First-principles data

Within r²SCAN, vacancy-mediated lithium diffusion in tantalum hemicarbide (Ta2C) (P-3m1) (on Ta's site, paired with a vacancy of Ta) (remark: this method missed its lab check) is found to have a Q at fixed vacancy concentration of 2.65 eV.